First-principles data

Calculations on a neutral vacant Pt site in BaPtSb (space group P-6m2, hexagonal) (24-atom cell) with DFT-r2SCAN (remark: doubtful) yield a near-Fermi-level density of states (DOS, window half-width ≈ 0.4 eV) of 0.514 states/eV per atom.
With optB88-vdW, we obtain for ordered W0.5Mo0.5SeTe (space group Pm, monoclinic) a calculated E_gap of 0.78 eV.
With DFT-r2SCAN, we obtain for Hg on the Ga site (site 3 of 5) in ordered GaP0.2As0.8 (space group Cm, monoclinic) (1 in 15) an energy of substitution of 1.87 eV.
With RPBE, we obtain for ordered W0.5Mo0.5GeSi (space group Amm2, orthorhombic) a near-Fermi-level density of states (DOS, window half-width ≈ 0.4 eV) of 0.188 states/eV per atom.
With DFT-PBEsol, we obtain for a B1 zirconium(III) nitride(110) slab (6.4 Å film) a mean distance to the closest neighbouring atom of 2.167 Å, a separation of the film's two opposite outermost atomic planes of 4.667 Å and a closest atom–atom distance of 2.146 Å.
With DFT-PBE, we obtain for a sheet of SnPbGe6S3Se5 a reciprocal of the direction-averaged inverse hole effective mass of 0.392 m0 and a mixing energy relative to isostructural Sn2Ge6S3Se5 and Pb2Ge6S3Se5 sheets of 0.018 meV atom⁻¹.
With DFT-PBEsol, we obtain for Fe substituting for Sn (site 2 of 2) in SnC (space group P63mc) (1 in 16) an a of 3.535 Å, a cell parameter along the c axis of 11.52 Å, an average distance from the impurity site to the 4 nearest atoms of 1.938 Å and an atomic volume change ΔΩ/Ω0 of -2.084 %.
Calculations on a Cu3Al2(001) slab (space group C2/m, monoclinic) (8.5 Å film) with DFT-PBEsol yield a surface energy γ of 1.69 J/m².
With MACE-MPA-0 (machine-learned potential), we obtain for a neutral vacant S site (next to 3 Mo) in ordered W0.5Mo0.5S0.5Se1.5 (space group P3m1, trigonal) (36-atom cell, from the pure elements) (remark: doubtful: it includes the strain energy of another functional's geometry) an E_form of 2.60 eV.
With rVV10, we obtain for a 2D slab of H2CrO2 (space group Cmc21, orthorhombic) (2 layers) (remark: not the ground state) an ionization potential (IP) of 2.79 eV.
With rSCAN, we obtain for a NaCl-type magnesium selenide(001) slab (8.2 Å film) a surface energy γ of 0.40 J/m².
With DFT (LDA), we obtain for a CuAl2-type chromium diantimonide(101) slab (4.3 Å film) (remark: doubtful: it includes the strain energy of another functional's geometry) a surface energy γ of 0.96 J/m².
With PET-MAD-S 1.6 (machine-learned potential), we obtain for ordered In0.125Ga0.125Al0.75P0.75As0.25 (space group Cm, monoclinic) an average volume per atom of 21.7 Å^3/atom.
Calculations on an ordered Rb3P0.5As0.5(11-20) slab (space group P-6m2, hexagonal) (12.2 Å film) with PET-OMAD-S (machine-learned potential) (remark: doubtful: the cells may differ in a second way, such as a distortion that only some of them made, so their differences needn't come from the stated change) yield a surface energy γ of 0.17 J/m².
Calculations on Zn substituting for Al in A15 Nb3Al (space group Pm-3n) (1 in 8) with PET-OMat-S (machine-learned potential) yield an energy of substitution of 0.85 eV.
With DFT (LDA), we obtain for PbSiGe2 (space group R3m) a calculated E_gap of 0.00 eV.
With DFT-PBEsol, we obtain for a neutral vacant Cd site (site 1 of 4) in Cd4MnS5 (space group Cm, monoclinic) (30-atom cell) a total magnetic moment per cell of 13 μB and a largest on-site spin moment of 3.842 μB.
With rev-vdW-DF2, we obtain for ordered PbTe0.125S0.125Se0.75 (space group P2/m, monoclinic) (remark: doubtful: it includes the strain energy of another functional's geometry) a heat of formation of -0.56 eV per atom.
With DFT-PBE, we obtain for the (11-20) surface of Pb3S2Se (space group P-3m1) (8.4 Å film) (remark: doubtful: it includes the strain energy of another functional's geometry) a surface energy γ of 0.26 J/m².
With DFT-PBEsol, we obtain for ordered SbSn1.75Ge0.25 (space group P2, monoclinic) an average volume per atom of 26.6 Å^3/atom.
Calculations on a (110) film of CaLaCd2 (about 11 Å thick, with Y for the outermost Ca) with DFT-r2SCAN yield a near-Fermi-level density of states (DOS, window half-width ≈ 0.2 eV) of 0.883 states/eV per atom.
Calculations on Se on the Cl site in dipotassium hexachloropalladate (space group Fm-3m, cubic) (1 in 24) with AM05 yield a calculated HOMO-LUMO gap of 0.000 eV.
With DFT-PBEsol, we obtain for ZnInGaTe4 (space group I-4, tetragonal) a heat of formation of -0.32 eV per atom.
With vdW-DF-cx, we obtain for a neutral Ga-on-In antisite defect (next to 1 In and 3 Se) in ordered In0.5Ga0.5S0.75Se0.25 (space group P3m1, trigonal) (under +1.5% of biaxial strain in the (0001) plane, 32-atom cell, from the pure elements) (remark: doubtful: it includes the strain energy of another functional's geometry) an E_form of -0.26 eV.